Computed values

With PW91, we obtain for BiP3Se2Te4 (Imm2) (at 4 GPa) an electronic DOS in a window of about ±0.2 eV centered on the Fermi energy of 0.531 states/eV per atom.